DFT results

the elementary step CNH* + * → NH* + C* on Mo(111) was studied in rev-vdW-DF2 (remark: this method missed its lab check), where its activation barrier from the adsorbed reactant equals 0.57 eV.